Simulation summary

## amorphous SiO2 with 4.1 OH/nm², reaction O-H* + HfCl4 → O-HfCl3* + HCl at a full inhibitor layer of tris(dimethylamino)(methyl)silane (bound by SiMe(NMe2)3 + H* → SiC5H15N2* + C2H7N; 1.4 per nm²), 1.45 nm² cell
HSE06-D3(BJ)//r2SCAN+rVV10 results
remark: not checked against measurements; one patch of a glass that a learned potential made; the slab has a lower form
apparent barrier (transition state vs. separated reactants): -0.15 eV
activation barrier from the adsorbed state: 0.73 eV
change in transition-state energy due to the inhibitor (inhibited − uninhibited, most favorable site on each): 0.58 eV
ΔE_rxn (separated reactants → adsorbed products): -0.17 eV
reaction energy from the separated reactants to the separated products: 0.07 eV

## bare Ru(0001), reaction Ru(dmpd)2 → C14H21Ru* + H* (by C-H scission; Ru(dmpd)2 = bis(2,4-dimethylpentadienyl)ruthenium) at a full inhibitor layer of bis(dimethylamino)dimethylsilane (bound by SiMe2(NMe2)2 → SiC6H17N2* + ½ H2; 1.9 per nm²), 1.57 nm² cell
optB88-vdW//r2SCAN+rVV10 results
remark: not checked against measurements; the inhibitors move aside, over an unknown barrier
apparent barrier (transition state vs. separated reactants): 1.32 eV
activation barrier from the adsorbed state: 2.26 eV
change in transition-state energy due to the inhibitor (inhibited − uninhibited, most favorable site on each): 3.93 eV

## amorphous Si3N4 with 4.3 NH2 and 4.3 NH per nm², reaction N-H* + Ru(tmm)(CO)3 → N-Ru(CO)3(tmm·H)* (Ru(tmm)(CO)3 = tricarbonyl(trimethylenemethane)ruthenium) at a full inhibitor layer of hexafluoroacetylacetone (enol) (bound by Hhfac + NH2* → C5HO2F6* + NH3; 1.7 per nm²), 1.16 nm² cell
optB88-vdW//r2SCAN+rVV10 results
remark: not checked against measurements; from a constrained structure, not a true saddle; its edge-sharing tetrahedra may be unusually reactive; one patch of a glass that a learned potential made; the slab has a lower form
apparent barrier (transition state vs. separated reactants): 2.06 eV
activation barrier from the adsorbed state: 2.74 eV
change in transition-state energy due to the inhibitor (inhibited − uninhibited, most favorable site on each): 1.93 eV